Simulation summary

1. LaPd<sub>2</sub>Sb<sub>2</sub> in P4/nmm, No. 129, V<sub>Sb</sub><sup>0</sup> center (4-fold site), periodic cell with 30 atoms: AM05 N(E) within ~0.4 eV of E<sub>F</sub> 0.455 states/eV per atom
2. AgPdZn2 in P2/m: PW91 N(E) within ~0.4 eV of E<sub>F</sub> 0.282 states/eV per atom
3. CuAl2-type CrSb2 in I4/mcm, neutral Cr vacancy, 24-atom cell: GGA-PBE N(E) within ~0.4 eV of E<sub>F</sub> 0.680 states/eV per atom, spin polarization around the Fermi energy 18.31 %, total magnetization of the cell 13.69 μB, maximum site-projected spin moment 2.610 μB
4. NiSiAs in F-43m, No. 216, Ga<sub>Si</sub> center, 1 out of 8: LAK N(E) within ~0.4 eV of E<sub>F</sub> 0.482 states/eV per atom